WC predicts that HfScSi in P6_3/mmc, no. 194 has a N(E) within ~0.2 eV of EF of 1.058 states/eV per atom.

revPBE gives Al2Ir in P4/mmm, no. 123 a N(E) within ~0.2 eV of EF of 0.313 states/eV per atom, an average electron speed at the Fermi level of 8.660 10⁵ m/s, a GH of 71.11 GPa, a Young's modulus (Voigt–Reuss–Hill average) of 183.5 GPa, a second-order elastic constant C11 of 283.6 GPa and a second-order elastic constant C12 of 34.27 GPa.

PBE gives bcc Ta (+2% equibiaxial strain in (001), other strain components zero) a N(E) within ~0.2 eV of EF of 1.414 states/eV per atom, an average electron speed at the Fermi level of 5.586 10⁵ m/s, an elastic strain energy of 18.51 meV per atom and an average in-plane stress (tensile positive) of 7.730 GPa.

PBE gives VHfSi2 in Pmmm, no. 47 a N(E) within ~0.2 eV of EF of 0.708 states/eV per atom.

r²SCAN predicts that NiIrDy2 in Fm-3m, no. 225 has a N(E) within ~0.2 eV of EF of 3.555 states/eV per atom, an average electron speed at the Fermi level of 0.998 10⁵ m/s, a DOS spin polarization near EF of -86.54 % and a maximum local spin moment of 4.767 μ_B.

LDA gives ordered BaZr0.5Ti0.5Se3 in Pmm2, no. 25 (remark: doubtful) a N(E) within ~0.2 eV of EF of 0.125 states/eV per atom.

PBEsol gives CoMnSr2O6 in P4/mmm, no. 123 (uniaxial [110] strain of -3%) a N(E) within ~0.2 eV of EF of 0.640 states/eV per atom, a DOS spin polarization near EF of 2.05 %, a maximum local spin moment of 2.164 μ_B, an elastic strain energy of 6.459 meV per atom and a uniaxial stress (+ tensile, − compressive) of -6.433 GPa.

GFN1-xTB (tight binding) gives R8 Ge in R-3, no. 148 (+3% biaxial strain parallel to (0001)) a N(E) within ~0.2 eV of EF of 0.102 states/eV per atom, an elastic strain energy of 14.58 meV per atom and an average in-plane stress (tensile positive) of 3.180 GPa.

PBEsol predicts that CuInSe2 in R3m has a N(E) within ~0.2 eV of EF of 0.129 states/eV per atom.

r²SCAN+rVV10 predicts that Cu2TlSe2 in I4/mmm (-2.4% biaxial strain in the (100) plane) has a N(E) within ~0.2 eV of EF of 0.462 states/eV per atom.

r²SCAN gives TiRh in P4/mmm a N(E) within ~0.2 eV of EF of 1.134 states/eV per atom and an average electron speed at the Fermi level of 3.751 10⁵ m/s.

PBEsol gives Zr3CN2 in P-3m1, no. 164 (+0.75% biaxial strain parallel to (11-20)) a N(E) within ~0.2 eV of EF of 0.313 states/eV per atom, an elastic strain energy of 2.141 meV per atom and an average in-plane stress (tensile positive) of 3.805 GPa.

PBEsol gives VHf2C3 in P-3m1, no. 164 a N(E) within ~0.2 eV of EF of 0.385 states/eV per atom.

PBEsol predicts that TiMo in Pm-3m, no. 221 has a N(E) within ~0.2 eV of EF of 1.684 states/eV per atom, an average electron speed at the Fermi level of 4.338 10⁵ m/s, a GH of 16.56 GPa, a Young's modulus (Voigt–Reuss–Hill average) of 48.23 GPa, a second-order elastic constant C11 of 238.3 GPa and a second-order elastic constant C12 of 159.2 GPa.

PBEsol predicts that ZnAg in P4/mmm, no. 123 (initial space group Cmmm) has a N(E) within ~0.2 eV of EF of 0.242 states/eV per atom and an E − E(P4/mmm) of 0.04 meV per atom.

AM05 gives ScV2N2Br in P-6m2 a N(E) within ~0.2 eV of EF of 0.692 states/eV per atom.

PW91 predicts that MoNbTi2N4 in P3m1, no. 156 (+1% strain along [1-100], no Poisson relaxation) has a N(E) within ~0.2 eV of EF of 0.662 states/eV per atom.

AM05 predicts that Ru5Nb2Ti3 in P2/m, no. 10 (uniaxial [100] strain of -0.8%) has a N(E) within ~0.2 eV of EF of 0.706 states/eV per atom.

r²SCAN gives PtW in R-3m, no. 166 a N(E) within ~0.2 eV of EF of 0.799 states/eV per atom and an average electron speed at the Fermi level of 6.397 10⁵ m/s.

MS2 gives CdHgSb in F-43m, no. 216 a N(E) within ~0.2 eV of EF of 0.512 states/eV per atom and an average electron speed at the Fermi level of 8.972 10⁵ m/s.

PBEsol predicts that Au3Co3Ru2 in P4mm, no. 99 (uniaxial [100] strain of -1%) has a N(E) within ~0.2 eV of EF of 1.191 states/eV per atom, a DOS spin polarization near EF of -29.53 %, a maximum local spin moment of 1.738 μ_B, an elastic strain energy of 0.518 meV per atom and a uniaxial stress (+ tensile, − compressive) of -1.046 GPa.

PBEsol predicts that ordered SrIn0.8Al0.2 in P4/mmm, no. 123 (in the Sr5Cd4Al lattice) has a N(E) within ~0.2 eV of EF of 0.551 states/eV per atom.

GFN1-xTB (tight binding) predicts that TaSi3C2Ge2 in P3m1, no. 156 has a N(E) within ~0.2 eV of EF of 0.547 states/eV per atom, a GH of 27.31 GPa, a Young's modulus (Voigt–Reuss–Hill average) of 75.29 GPa, a second-order elastic constant C11 of 123.9 GPa, a second-order elastic constant C12 of 66.04 GPa and a second-order elastic constant C13 of 100.8 GPa.

PBE gives ordered Na0.5Li0.5FeP in P4mm, no. 99 (+0.5% biaxial strain parallel to (001)) a N(E) within ~0.2 eV of EF of 0.437 states/eV per atom.

PBEsol gives CuRu4Ta2Ti3 in P4mm, no. 99 (+1.6% biaxial strain parallel to (001)) a N(E) within ~0.2 eV of EF of 0.503 states/eV per atom, an elastic strain energy of 8.393 meV per atom and an average in-plane stress (tensile positive) of 5.593 GPa.

rSCAN predicts that MnNa4N2S in P4/mmm, no. 123 (P = 6 GPa) has a N(E) within ~0.2 eV of EF of 0.223 states/eV per atom.

PBE predicts that ordered BaSnSe1.5Te1.5 in P-6m2, no. 187 (P = 2 GPa) (remark: doubtful) has a N(E) within ~0.2 eV of EF of 0.375 states/eV per atom.

PBE predicts that NbP in P63/mmc (started as wurtzite) (remark: doubtful: the k-mesh, or the interpolation on it, may be too coarse) has a N(E) within ~0.2 eV of EF of 0.528 states/eV per atom and an average electron speed at the Fermi level of 3.361 10⁵ m/s.

vdW-DF predicts that HfZnCu2O4 in P-3m1, no. 164 has a N(E) within ~0.2 eV of EF of 0.625 states/eV per atom and a maximum local spin moment of 0.001 μ_B.

PBE gives InBP2 in P3m1, no. 156 a N(E) within ~0.2 eV of EF of 0.121 states/eV per atom.

r²SCAN predicts that GeCSi6 in Cm, no. 8 (-3.6% biaxial strain parallel to (100)) has a N(E) within ~0.2 eV of EF of 0.093 states/eV per atom, an elastic strain energy of 34.82 meV per atom and an average in-plane stress (tensile positive) of -8.792 GPa.

LDA gives RuNb in P-6m2, no. 187 (in the MoRu lattice) a N(E) within ~0.2 eV of EF of 0.993 states/eV per atom and an average electron speed at the Fermi level of 4.794 10⁵ m/s.